Calculated properties

Formula	Symmetry	Functional	Remark	Energy of mixing from BaLaNSe and SrLaNSe in the Pca21 structure [meV/atom]
BaSr3La4N4Se4	P1	HSE06	doubtful: it includes the strain energy of another functional's geometry	6.879